Calculated properties

At the PET-OMAD-S (machine-learned potential) level, ZnCdHg<sub>2</sub>Te<sub>4</sub> in Cm, monoclinic shows a highest zone-centre vibration of the computed cell of 176.2 cm⁻¹ and an energy of mixing from CdHgTe2 and ZnHgTe2 in the P3m1 structure of -0.966 meV/atom.

At the HISS level, the (110) surface plane of Ti<sub>2</sub>Ru<sub>5</sub>Al<sub>3</sub> in P2/m, monoclinic (8.3 Å thick layer) shows a work function of 3.62 eV.

According to PET-MAD-S 1.6 (machine-learned potential), Sr<sub>2</sub>PoS in P4/mmm, tetragonal has an elastic Debye temperature of 232.6 K.

At the DFT-LDA level, the (11-20) surface of UCuGe in P-6m2 (4.1 Å film) shows a surface energy of 1.79 J/m2.

According to revTPSS, Ba<sub>2</sub>AuO<sub>2</sub>I in R-3m, rhombohedral has a mean electron mass of 0.61 m_e.

According to SevenNet-l3i5 (machine-learned potential), Sb substituting for P in Tl3PO4 in P63 (1 in 4) has a substitution energy of 4.56 eV.

At the PET-OMat-S (machine-learned potential) level, the (0001) surface plane of Y<sub>2</sub>Se<sub>3</sub> in R-3c, rhombohedral (9.6 Å thick layer) shows a surface energy of 0.11 J/m2.

At the DFT-LDA level, a manganese-on-tantalum substitution in L12 TaIr<sub>3</sub> (on 1 of 8 sublattice sites) shows a density of states within about 0.4 eV of the Fermi level of 0.548 states/eV per atom, a spin polarisation near the Fermi level of 16.75 %, a net spin moment of the cell of 3.216 μB and a largest spin moment on one atom of 3.114 μB.

At the r²SCAN level, a neutral Cu vacancy (next to 4 Cu, 1 Ni and 7 Pt) in Pt5NiCu6 in Immm (36-atom cell) shows a mean outward shift of the defect site's first shell of neighbours of -0.029 Å and a largest shift of a host atom of 0.061 Å.

According to r²SCAN, a zirconium-on-hafnium substitution in HfTiNi<sub>2</sub>Ge<sub>4</sub> in P4mm, tetragonal (on 1 of 4 sublattice sites) has a density of states within about 0.4 eV of the Fermi level of 0.643 states/eV per atom.

At the r²SCAN level, the (110) surface of YAlC in Cmcm (13.0 Å film) shows a density of states within about 0.2 eV of the Fermi level of 0.445 states/eV per atom.

According to HSE, S substituting for P in PdP3 in Im-3 (1 in 24) has a density of states within about 0.4 eV of the Fermi level of 0.300 states/eV per atom.